Simulation summary

When bismuth oxyselenide (space group #15) is calculated with r2SCAN+rVV10, the electrons per atom (filled shells, Bi 6s) is 1.8, the band centre from the valence band top (filled shells, Bi 6s) is -9.14 eV, the electrons per atom (filled shells, Bi 6p) is 1.6, the band centre from the valence band top (filled shells, Bi 6p) is -3.68 eV, the electrons per atom (filled shells, O 2p) is 5.0 and the band centre from the valence band top (filled shells, O 2p) is -3.12 eV.